DFT results

At the r2SCAN level, intermetallic Sr₅In₂Bi₆ (space group Pbam) shows a calculated density of 6.78 g/cm^3, a signed distance to the hull of all other phases (positive above) of -19 meV per atom, an E_coh per atom of 2.97 eV per atom and a DOS at E_F of 0.15 per eV per atom.
According to r2SCAN, Zn5OS4 (space group I-4m2) has a calculated density of 4.42 g/cm^3, a signed distance to the hull of all other phases (positive above) of 56 meV per atom and an E_coh per atom of 3.26 eV per atom.
According to r2SCAN, Mn₄Ir₇Ge₆ (manganese iridium germanide) (space group Im-3m) has a calculated density of 12.80 g/cm^3, a signed distance to the hull of all other phases (positive above) of 43 meV per atom, an E_coh per atom of 5.42 eV per atom and a DOS at E_F of 0.32 per eV per atom.
According to r2SCAN, Pt₂MnSi (platinum manganese silicide) (space group Cmcm) has a calculated density of 13.17 g/cm^3, a signed distance to the hull of all other phases (positive above) of 2 meV per atom, an E_coh per atom of 5.54 eV per atom and a DOS at E_F of 0.23 per eV per atom.
According to r2SCAN, intermetallic Co₅Os₃ (space group Cmmm) has a calculated density of 15.01 g/cm^3, a signed distance to the hull of all other phases (positive above) of 258 meV per atom, an E_coh per atom of 5.74 eV per atom and a DOS at E_F of 0.90 per eV per atom.
According to r2SCAN+rVV10, Li₂ZnSnSe₄ (lithium zinc tin selenide) (space group I-42m) has a calculated density of 4.43 g/cm^3, a signed distance to the hull of all other phases (positive above) of 9 meV per atom and an E_coh per atom of 3.32 eV per atom. When Li2ZnSnSe4 (monoclinic, Pc) is measured, the density is 4.362 g/cm³ (calculated from X-ray cell).
According to r2SCAN, Ca₂Si₃ (calcium silicide) (space group Cmcm) has a calculated density of 2.51 g/cm^3, a signed distance to the hull of all other phases (positive above) of 42 meV per atom, an E_coh per atom of 4.10 eV per atom and a DOS at E_F of 0.42 per eV per atom.
According to r2SCAN, Ti₂Si₂O₇ (space group C2/m) has a calculated density of 3.61 g/cm^3, a signed distance to the hull of all other phases (positive above) of 37 meV per atom and an E_coh per atom of 6.54 eV per atom.
According to r2SCAN, wurtzite-derived Zn₂SbN₃ has a calculated density of 6.32 g/cm^3, a signed distance to the hull of all other phases (positive above) of 64 meV per atom and an E_coh per atom of 3.29 eV per atom.
At the r2SCAN+U+rVV10 level, VCaSi₂O₆ (space group C2/c) shows a calculated density of 3.61 g/cm^3 and a signed distance to the hull of all other phases (positive above) of -15 meV per atom.
According to r2SCAN+rVV10, BaTeS₃ (space group Pnma) has a calculated density of 4.25 g/cm^3, a signed distance to the hull of all other phases (positive above) of -33 meV per atom and an E_coh per atom of 3.88 eV per atom.
At the r2SCAN+U+rVV10 level, ZrGeO₃ (space group R-3) shows a calculated density of 4.52 g/cm^3 and a signed distance to the hull of all other phases (positive above) of 288 meV per atom.
At the r2SCAN level, Sr₂CaWO₆ (strontium calcium tungsten oxide) (space group Pmmn) shows a calculated density of 5.77 g/cm^3, a signed distance to the hull of all other phases (positive above) of 65 meV per atom and an E_coh per atom of 6.06 eV per atom.
At the r2SCAN level, TiNbAlC (titanium niobium aluminum carbide) (space group P6₃mc) shows a calculated density of 5.27 g/cm^3, a signed distance to the hull of all other phases (positive above) of 1 meV per atom, an E_coh per atom of 6.29 eV per atom and a DOS at E_F of 0.32 per eV per atom.
According to r2SCAN, Ho₄CdS₇ (holmium cadmium sulfide) (space group Cm) has a calculated density of 6.20 g/cm^3 and a signed distance to the hull of all other phases (positive above) of 46 meV per atom. In experiments on Ho4CdS7 (monoclinic, C2/m), the density is 6.41 g/cm³ (pycnometric).
At the r2SCAN+rVV10 level, intermetallic TaNi₆In (space group P6₃/mmc) shows a calculated density of 11.15 g/cm^3, a signed distance to the hull of all other phases (positive above) of 36 meV per atom, an E_coh per atom of 5.24 eV per atom and a DOS at E_F of 0.16 per eV per atom.